DFT results

We ran CCSD(T)//ωB97X-D3(BJ) on gaseous GaFI (name: fluoroiodogallium) (remark: not checked against measurements; probably a little low, as the bonds to iodine come out too short) and found that its vertical electron affinity is 2.48 eV and its anion vertical electron detachment energy (VEDE) is 3.45 eV.
When gaseous SnBrI2 (name: bromodiiodotin) is calculated with r2SCAN-D4//ωB97X-D3(BJ) (remark: not checked against measurements; probably a little low, as the bonds to iodine come out too short), the vertical electron affinity is 3.06 eV and the anion vertical electron detachment energy (VEDE) is 3.95 eV.
We ran ωB97M-V//ωB97X-D3(BJ) on gaseous MoCl5(OMe2) (name: pentachloro(dimethyl ether)molybdenum) (remark: not checked against measurements) and found that its vertical electron affinity is 3.81 eV.
When gaseous Mn(MeCp)(CO)2 (name: dicarbonyl(methylcyclopentadienyl)manganese) is calculated with ωB97M-V//ωB97X-D3(BJ) (remark: not checked against measurements; a ground state's spin is unsure; spin-contaminated), the vertical electron affinity is 0.86 eV.
We ran ωB97M-V//ωB97X-D3(BJ) on gaseous TiCl(NH3) (name: amminechlorotitanium) (remark: not checked against measurements; a ground state's spin is unsure; spin-contaminated) and found that its vertical electron affinity is 0.62 eV and its electron affinity E(optimized neutral) − E(optimized anion) is 0.69 eV.
When gaseous CI2 (name: diiodomethylene) is calculated with CCSD(T)//ωB97X-D3(BJ) (remark: not checked against measurements), the vertical electron affinity is 1.83 eV, the electron affinity E(optimized neutral) − E(optimized anion) is 2.18 eV and the anion vertical electron detachment energy (VEDE) is 2.28 eV.
We ran CCSD(T)//ωB97X-D3(BJ) on gaseous PtH (name: platinum monohydride) (remark: not checked against measurements; includes a large, rough spin-orbit shift) and found that its vertical electron affinity is 1.54 eV, its electron affinity E(optimized neutral) − E(optimized anion) is 1.54 eV and its anion vertical electron detachment energy (VEDE) is 1.54 eV.
We ran r2SCAN-D4//ωB97X-D3(BJ) on gaseous RhOI (name: iodooxorhodium) (remark: not checked against measurements; probably a little low, as the bonds to iodine come out too short) and found that its vertical electron affinity is 2.32 eV and its anion vertical electron detachment energy (VEDE) is 3.10 eV.